DFT results

| formula | symmetry | system | functional | remark | result |
|---|---|---|---|---|---|
| BaHCl | P4/nmm, No. 129 | - | DFT-PBEsol | - | mean electronic relative permittivity 3.806; long-wavelength refractive index (mean over directions) 1.951; birefringence (extraordinary less ordinary index) -0.014 |
| NaAgGa$_{2}$Te$_{4}$ | I$\bar{4}$, No. 82 | (001) biaxial strain, ε = -1.5% | DFT-HSE06 | - | calculated smallest direct gap 1.668 eV; energy relative to the unstrained cell 1.538 meV/atom; mean in-plane stress, positive in tension -0.512 GPa |
| Zn$_{5}$Se$_{2}$Te$_{3}$ | R3m, No. 160 | - | DFT-PBEsol | - | formation energy -0.48 eV per atom |
| CsAg$_{2}$RhF$_{6}$ | R$\bar{3}$, No. 148 | ε_[11$\bar{2}$0] = -0.8%, uniaxial | DFT-r2SCAN | without LO-TO splitting | highest zone-center phonon frequency 516 cm⁻¹ |